First-principles data

According to HSE, a neutral selenium-on-cadmium antisite (SeCd) in Pb2CdSnSe4 [P2/m] (32-site supercell, all Δμ = 0 relative to the elemental phases) (remark: doubtful: it includes the strain energy of another functional's geometry) has a defect formation enthalpy ΔH_f of 2.2 eV.